DFT results

[HSE06 hybrid DFT] La3Mg2TaO9 (P21/c): theoretical direct gap Eg^dir = 5.34 eV
[r²SCAN+rVV10] orthorhombic Tl2SmCl5 (Pnma, No. 62), (2 1 0) facet: surface energy = 0.33 J/m²